Calculated properties

Q: What does r2SCAN meta-GGA give for CaAl2Si2 (P-3m1, trigonal) (+3% (0001) biaxial strain)?
A: The D(E) averaged from about 0.2 eV below to about 0.2 eV above EF is 0.123 states/eV per atom, the strain energy Es is 19.07 meV/atom and the mean in-plane stress (negative in compression) is 4.587 GPa.

Task: estimate the GGA-PBEsol result for FeCo2 (C2/m, monoclinic) ([001] axis strained uniaxially by +1.5%).
Answer: D(E) averaged from about 0.2 eV below to about 0.2 eV above EF 0.961 states/eV per atom, degree of spin polarisation around EF -53.03 %, maximum local spin moment 2.461 μ_B, strain energy Es 1.908 meV/atom and axial stress under uniaxial loading (tensile positive) 3.554 GPa

Task: estimate the DFT-LDA result for WMoNi2 (Pmm2, orthorhombic).
Answer: D(E) averaged from about 0.2 eV below to about 0.2 eV above EF 0.846 states/eV per atom

Task: estimate the GGA-PBE result for ε-Ti2N (P42/mnm) (+1% biaxial strain in the (001) plane, other dimensions held).
Answer: D(E) averaged from about 0.2 eV below to about 0.2 eV above EF 0.505 states/eV per atom, strain energy Es 3.546 meV/atom and mean in-plane stress (negative in compression) 4.637 GPa

Task: estimate the MS2 result for SnSi2 (I4/mmm, tetragonal).
Answer: D(E) averaged from about 0.2 eV below to about 0.2 eV above EF 0.449 states/eV per atom

Task: estimate the GGA-PBEsol result for TaWC2 (C2/m, monoclinic) (-0.75% (001) biaxial strain).
Answer: D(E) averaged from about 0.2 eV below to about 0.2 eV above EF 0.348 states/eV per atom, strain energy Es 2.757 meV/atom and mean in-plane stress (negative in compression) -5.469 GPa

Q: What does GGA-PBEsol give for TaW2Mo (P2/m, monoclinic) (+2% strain along [010], no Poisson relaxation)?
A: The D(E) averaged from about 0.2 eV below to about 0.2 eV above EF is 0.382 states/eV per atom, the mean magnitude of the group velocity on the Fermi surface is 7.582 10⁵ m/s, the strain energy Es is 7.510 meV/atom and the axial stress under uniaxial loading (tensile positive) is 8.390 GPa.

Task: estimate the r2SCAN+rVV10 result for zincblende SnGe (1 GPa).
Answer: D(E) averaged from about 0.2 eV below to about 0.2 eV above EF 0.010 states/eV per atom

Task: estimate the GGA-PBEsol result for orthorhombic nickel monogermanide (Pnma, orthorhombic).
Answer: D(E) averaged from about 0.2 eV below to about 0.2 eV above EF 0.330 states/eV per atom

Task: estimate the GGA-PBE result for Ti4Si3Ge (Fmmm, orthorhombic).
Answer: D(E) averaged from about 0.2 eV below to about 0.2 eV above EF 0.607 states/eV per atom

Task: estimate the GGA-PBEsol result for platinum.
Answer: D(E) averaged from about 0.2 eV below to about 0.2 eV above EF 1.786 states/eV per atom, mean magnitude of the group velocity on the Fermi surface 4.308 10⁵ m/s, polycrystalline shear modulus in the Voigt-Reuss-Hill approximation 67.01 GPa, Hill Young's modulus EH 186.7 GPa, elastic tensor component C11 360.9 GPa and elastic tensor component C12 255.9 GPa
In the lab, it shows a shear modulus of 61.2 GPa (fcc), a Young's modulus of 168 GPa (fcc), a C11 of 346.7 GPa (cubic, single crystal) and a C12 of 251 GPa (fcc).

Task: estimate the r2SCAN meta-GGA result for Cu4Ag2GaSn (Amm2, orthorhombic).
Answer: D(E) averaged from about 0.2 eV below to about 0.2 eV above EF 0.253 states/eV per atom

Q: What does r2SCAN+rVV10 give for cupric selenide (P4/nmm, tetragonal)?
A: The D(E) averaged from about 0.2 eV below to about 0.2 eV above EF is 0.673 states/eV per atom and the mean magnitude of the group velocity on the Fermi surface is 4.541 10⁵ m/s.

Task: estimate the GGA-PBE result for fcc Sb (Fm-3m).
Answer: D(E) averaged from about 0.2 eV below to about 0.2 eV above EF 0.719 states/eV per atom and mean magnitude of the group velocity on the Fermi surface 13.42 10⁵ m/s

Q: What does GGA-PBE give for Nb2CN (P3m1, trigonal) (+3% (0001) biaxial strain)?
A: The D(E) averaged from about 0.2 eV below to about 0.2 eV above EF is 0.583 states/eV per atom and the mean magnitude of the group velocity on the Fermi surface is 4.444 10⁵ m/s.

Task: estimate the MS2 result for Nb2TaCN2 (I4mm) (on the lattice of Nb2VCN2).
Answer: D(E) averaged from about 0.2 eV below to about 0.2 eV above EF 0.411 states/eV per atom